Computed values

- SiO2 (amorphous, surface OH: 4.1 nm⁻²), gain peak (mostly the O-H stretch of hydrogen-bonded OH bonded to Si; the higher in wavenumber of 2 such) in the infrared difference spectrum (after less before, reacting groups only, field normal to the surface, 20 cm-1 line width) of the step O-H* + SiMe3(OEt) → O-SiMe2(OEt)* + CH4, supercell cross-section 1.5 nm²: r2SCAN+rVV10 (remark: such values missed their lab check in r2SCAN+rVV10; one small patch, and a learned potential made the glass; the product may have lower forms) harmonic wavenumber 3483 cm-1
- indium gallium oxide (amorphous, 3 In per 1 Ga), O atom (bonded to 2 In and 1 Ga; 3.99 Å from the defect) at interstitial H (charge +1; as a hydroxyl; nearest metals In at 2.4 Å, In at 2.4 Å, In at 2.8 Å, In at 2.9 Å and In at 2.9 Å): LAK on r2SCAN geometries (remark: such values missed their lab check; a learned potential made the glass; the sign means little, as η is near 1) quadrupole coupling C_Q of ¹⁷O -3.44 MHz
- 4H-SiC (space group P6_3mc), nearest-neighbor N_C–As_Si pair, lowest-energy configuration for each charge state: DFT-HSE06 (remark: not checked against measurements) relaxation volume (charge +1, Fermi level at the valence band top) 2.9 Å³, relaxation volume (charge +1, Fermi level at the conduction band bottom) 3.3 Å³, slope of the formation energy with tensile biaxial strain in the (001) plane (charge +1, Fermi level at the valence band top) -154 meV/%, slope of the formation energy with tensile strain under uniaxial stress along [100] (charge +1, Fermi level at the valence band top, minimum over orientations) -95 meV/%, slope of the formation energy with tensile strain under uniaxial stress along [100] (charge +1, Fermi level at the valence band top, maximum over orientations) 7 meV/%
- cubic BAs, Pd_B: DFT-HSE06 zero phonon line (hole capture at charge -1) 1.15 eV